Task: estimate the ωB97M-V//r²SCAN+rVV10 result for the ligand transfer F* + SiBr4 → Br* + SiFBr3, which hands Br to a top La atom (originally bonded to 9 F) on LaF<sub>3</sub>(0001) (simulation cell with a 1.33 nm² cross-section parallel to the surface) (remark: not checked against measurements).
Answer: E<sub>ads</sub> before reaction (negative = bound) -0.71 eV, reaction energy at infinite separation of both reactants and products -0.83 eV, reaction energy with products still adsorbed, relative to the separated reactants -1.55 eV and desorption energy of the volatile product 0.72 eV

Q: What does r²SCAN+rVV10 give for the reaction O-AlCl2* + H → O-AlCl* + HCl (ligand's removal by a hydrogen atom; following O-H* + AlCl3 → O-AlCl2* + HCl; the grafted Al is bonded to one O and one OH of the surface) on α-cristobalite SiO<sub>2</sub>(101) surface with a single-silanol density of 4.9 nm⁻² (cell cross-section 1.63 nm² parallel to the surface) (remark: not checked against measurements)?
A: The E<sub>ads</sub> before reaction (negative = bound) is -0.10 eV, the E<sub>rxn</sub> (separated products vs. separated reactants) is 0.92 eV, the energy change from separated reactants to products still adsorbed on the surface is 0.53 eV and the desorption energy of the gas-phase product is 0.40 eV.

Task: estimate the ωB97M-V//r²SCAN+rVV10 with a CCSD(T) cluster correction result for the reaction AlCH3(g) + H* → AlH(CH3)* (insertion in a surface bond) at a surface Si atom on 4H-SiC(0001) covered with H (cell cross-section 0.98 nm² parallel to the surface) (remark: not checked against measurements).
Answer: E<sub>ads</sub> before reaction (negative = bound) -0.24 eV and ΔE<sub>rxn</sub> from the separated reactants to the product -1.28 eV

Q: What does HSE06-D3(BJ)//r²SCAN+rVV10 give for the etch step H2O2(g) → H2O (near the surface, with no covalent bond to it) + O (on the site's own Si and its neighbour Si), with the surface's Si-Si (the named bond) parted (the first reaction of H2O2 near the Si-Si dimer bond of (*Ge)(*Si)(*SiH)SiH; Ge in place of one of the site's Si neighbours) on mono-H-terminated Si(100)-(2×1) (one H bonded to each dimer atom) (simulation cell with a 1.18 nm² cross-section parallel to the surface) (remark: not checked against measurements)?
A: The E<sub>ads</sub> before reaction (negative = bound) is -0.20 eV and the ΔE from the separated reactants to the product is -5.25 eV.

Task: estimate the ωB97M-V//r²SCAN+rVV10 result for the ligand transfer F* + Hacac → acac* + HF, which hands acac to a top Ga atom (originally bonded to 5 F) on fivefold-coordinated site on GaF<sub>3</sub>(01-12) (simulation cell with a 2.01 nm² cross-section parallel to the surface) (remark: not checked against measurements).
Answer: E<sub>ads</sub> before reaction (negative = bound) -2.22 eV, reaction energy at infinite separation of both reactants and products -1.21 eV and net reaction energy including product desorption, relative to the separated reactants, for the lowest-energy surface form found -1.33 eV

Q: What does ωB97M-V//r²SCAN+rVV10 give for the ligand transfer Cl* + HCOOH → HCOO* + HCl, which hands HCOO to a top Ni atom (originally bonded to 5 Cl) on NiCl<sub>2</sub>(10-14) (simulation cell with a 1.44 nm² cross-section parallel to the surface) (remark: not checked against measurements)?
A: The E<sub>ads</sub> before reaction (negative = bound) is -0.97 eV, the reaction energy at infinite separation of both reactants and products is 0.36 eV, the reaction energy with products still adsorbed, relative to the separated reactants is 0.06 eV and the desorption energy of the volatile product is 0.30 eV.

Task: estimate the r²SCAN+rVV10 result for the reaction O-H* + Ti(OiPr)4 → O-Ti(OiPr)3* + iPrOH (first ligand exchange) on Ge(100)-(2×1) with 0.5 ML OH and 0.5 ML H, one of each per dimer, every OH on the same side of the dimer row (cell cross-section 1.28 nm² parallel to the surface) (remark: not checked against measurements).
Answer: E<sub>ads</sub> before reaction (negative = bound) -1.30 eV, E<sub>rxn</sub> (separated products vs. separated reactants) -0.84 eV, E<sub>rxn</sub> at the most stable site found (separated products vs. separated reactants) -0.90 eV, energy change from separated reactants to products still adsorbed on the surface -1.40 eV and desorption energy of the gas-phase product 0.56 eV

Q: What does r²SCAN+rVV10 give for the etch step HBr(g) → Br (on 1 Hf) + H (on 1 O) (HBr splitting its H-Br bond, starting over Hf and O) on clean surface of amorphous HfO<sub>2</sub> (simulation cell with a 1.19 nm² cross-section parallel to the surface) (remark: not checked against measurements; one patch of a glass that a learned potential made)?
A: The E<sub>ads</sub> before reaction (negative = bound) is -0.45 eV and the ΔE from the separated reactants to the product is -2.26 eV.